Task: estimate the r²SCAN+D3(BJ) result for MoVSeTe3 (P3m1) (remark: doubtful: the average over energy may be far from the value at the Fermi level itself, and can even change the other way).
Answer: density of states within about 0.4 eV of the Fermi energy 0.292 states/eV per atom